formula & symmetry & system & expt. & theory & remark & result \\
\hline
reaction Al(CH3)2(Cp)* → Al(CH3)(Cp)* + CH3* on Al/Co-terminated CoAl(110) & - & - & - & r2SCAN+rVV10//rev-vdW-DF2 & the same calculation in rev-vdW-DF2 missed its lab check; no saddle, as the path falls straight to the products; the slab's lower magnetic state isn't used & energy of the proposed path's top above the adsorbed reactant 0.07 eV; energy of the proposed path's top relative to the gas-phase reactant -2.34 eV \\
orthorhombic ZrSi$_{2}$ & Cmcm & (111)-oriented surface, outer planes as cut: Si2/Si/Zr/Zr at depths of 0.0/0.8/0.9/1.7 Å, axes: 3.7 × 14.8 × 3.7 Å & ZrSi2 (Cmcm): work function = 3.95 eV & optB88-vdW//rev-vdW-DF2 & not checked against measurements & work function 4.7 eV \\
amorphous In-Ga-Zn oxide (In:Ga:Zn = 5:1:3) & - & In atom (neighbours O at 2.07, 2.10, 2.12, 2.15 and 2.29 Å; nearest metal In at 3.21 Å; 3.31 Å from the defect) at an O vacancy holding one H (charge 0; as H on metal; the missing O was bonded to 2 In, 1 Ga and 1 Zn; nearest metals In at 2.0 Å, In at 2.0 Å, In at 2.6 Å, In at 3.3 Å and Ga at 3.5 Å) & - & r2SCAN & not checked against measurements; a learned potential made the glass; the structure isn't a minimum in HSE06; it may ionize in a larger cell; this method's Ga and In couplings were 30 to 70% too small in two measured radicals; the isotropic part lacks core polarization; this form is never the stable one in HSE06 & isotropic ¹¹⁵In hyperfine coupling 176 MHz; principal ¹¹⁵In hyperfine value (smallest in size) 174 MHz; principal ¹¹⁵In hyperfine value (middle in size) 175 MHz; principal ¹¹⁵In hyperfine value (largest in size) 179 MHz \\
reconstructed fluorinated wurtzite ZnO(10$\bar{1}$0) surface bearing F, after replacement of 3.0 O atoms per nm² with 2 F each & - & in-plane supercell area: 1.34 nm2 & - & rev-vdW-DF2//r2SCAN+rVV10 & a rebuilt layer, which a real surface needn't reach & shift of the vacuum level from the unmodified surface (against the potential deep in the slab) 0.12 eV \\
gaseous PFBr2 & - & name: dibromofluorophosphine & - & binary-encounter-Bethe (BEB) theory on Hartree-Fock orbitals with an ωB97M-V threshold & not checked against measurements & peak total electron-impact ionization cross section 11.2 Å²; electron energy at the peak of the ionization cross section 70 eV \\
4H-SiC & P63mc & B on Si's site next to interstitial H, 4H polytype, charge -1, spin 1/2, on the hexagonal site of Si, about C3v symmetry & - & PBEsol on HSE06 geometries & - & net spin on all the B atoms 0.26 electrons; net spin on all the C atoms 0.28 electrons; net spin on all the H atoms 0.03 electrons; net spin on all the Si atoms 0.43 electrons \\
gas-phase reaction Rh(EtCp)(C2H4)2 + H2 → RhH(C2H4)2 + EtCpH & - & - & - & transition-state theory on ωB97M-V//PBE0-D3(BJ) & not checked against measurements; oxidative addition wasn't searched & log10 of the rate per molecule in s⁻¹ under 100 Pa of the co-reactant (200 °C) -15.3; log10 of the rate per molecule in s⁻¹ under 100 Pa of the co-reactant (300 °C) -11.9; log10 of the rate per molecule in s⁻¹ under 100 Pa of the co-reactant (400 °C) -9.5 \\
(0001)-oriented WZ AlN between two shorted SrRuO$_{3}$(001) electrodes terminated by RuO$_{2}$ planes & - & 8 cation planes thick, cubic perovskite SrRuO3 strained to fit the film, single domain, planes counted from the interface that the polarization points away from & - & r2SCAN+rVV10 & not checked against measurements; an electrode reconstructed; an interface reacted & density of states at the Fermi level in cation plane 7 0.0012 per eV per cation; density of states at the Fermi level in cation plane 8 0.0033 per eV per cation \\
pristine (010) facet of Pnma NiSi (smallest lattice constant b) & - & surface Si atom (bonded to 4 Ni and Si, and to Mo of the adsorbate; level with the adsorbate-free surface's top heavy atom) beside intact adsorbed MoCl5, adsorbate coverage of 0.89 per nm² & - & r2SCAN on r2SCAN+rVV10 geometries & the thin slab distorts; the surface is metastable, as it has a lower form; partly dissociated, with a bond stretched by over 18%; at best metastable, as a reacted form is lower & Bader charge of Si (ground state) 0.38 e; Bader charge of Si (with the core hole, counting its charge) -0.44 e \\
baddeleyite-type HfO$_{2}$ & - & S-on-O substitution (SO), 3-fold Hf-coordinated O site, mean distance 2.08 Å, total magnetic moment 0 μB for q = +4 and 1 μB for q = +3, metastable configuration for q = +3 & - & HSE06 & it has rearranged away from the named sites; the same atoms are lower as another defect; one charge is never the lowest (negative U); such energies were too low in their lab check & vertical emission energy if radiative (electron capture at charge +4) 1.79 eV \\
SiClI$_{3}$* → SiI$_{3}$* + Cl* on the Si-terminated NiSi$_{2}$(111) surface & - & - & - & harmonic transition-state theory on r2SCAN+rVV10//rev-vdW-DF2 & the same calculation in rev-vdW-DF2 missed its lab check on barriers; a lower path, on which other bonds change too, may exist & log10 of the forward rate constant in s⁻¹ (200 °C) 3.1; log10 of the forward rate constant in s⁻¹ (300 °C) 4.9; log10 of the forward rate constant in s⁻¹ (400 °C) 6.2; log10 of the backward rate constant in s⁻¹ (300 °C, per site at unit coverages) -7.3; log10 of the reaction probability per collision from the gas (300 °C) -6.8 \\
gas-phase formation of Rh(CH$_{2}$CHCH$_{2}$)$_{2}$Cl and CH$_{3}$CHCH$_{2}$ from Rh(CH$_{2}$CHCH$_{2}$)$_{3}$ and HCl by protonolysis & - & - & - & transition-state theory with Eckart tunneling on ωB97M-V//ωB97X-D3(BJ) & this method missed its lab check on rates & log10 of the rate constant in cm³ molecule⁻¹ s⁻¹ (100 °C, high-pressure limit) -19.7; log10 of the rate constant in cm³ molecule⁻¹ s⁻¹ (200 °C, high-pressure limit) -18.4; log10 of the rate constant in cm³ molecule⁻¹ s⁻¹ (300 °C, high-pressure limit) -17.6; log10 of the rate constant in cm³ molecule⁻¹ s⁻¹ (400 °C, high-pressure limit) -17.0 \\
gaseous SnMe3(SiH3) & - & name: trimethyl(silyl)tin & - & ωB97X-D3(BJ) & - & Hirshfeld charge on the Sn atom 0.41 e; Hirshfeld charge on each methyl ligand -0.12 e; Hirshfeld charge on the silyl ligand -0.06 e \\
H$_{2}$O$_{2}$ adsorbed on unsupported graphene & - & undissociated, 0.77 molecules/nm² & - & r2SCAN+rVV10 & - & adsorption energy (negative if bound) -0.21 eV \\
β-ZrF$_{4}$ ($\bar{1}$11) surface & - & reaction Zr* + 4 F* + pyridine(g) → Zr vacancy + ZrF4(py)(g) (py = pyridine) at a top Zr atom (originally bonded to 6 F), in-plane supercell area: 1.80 nm2 & - & rev-vdW-DF2//r2SCAN+rVV10 & not checked against measurements & overall reaction energy per atom removed 1.02 eV \\
interfacial W in the Mo(110)/Ti-TiN(111) coincidence interface (Ti-terminated TiN) & - & one solute atom per 0.98 nm², with TiN strained 0.2% and -2.7% to fit a 14:13 surface-cell match at 0.8° rotation & - & RPBE & the same calculation in r2SCAN missed its lab check; an idealized interface, with no sites tried inside the TiN & Rice-Wang change in the work of separation per solute atom (negative if embrittling) (solute on the Mo fracture surface) 0.01 eV \\